Calculations on LiNbN2 (R-3m) (type: chalcopyrite) with SCAN yield a ΔE (chalcopyrite − this phase) of 46 meV/atom.
With r2SCAN+rVV10, we obtain for SrHgS2 (R-3m) a ΔE (chalcopyrite − this phase) of 74 meV/atom.
Calculations on CuHgPo2 (R-3m) with r2SCAN+rVV10 yield a ΔE (chalcopyrite − this phase) of 1 meV/atom.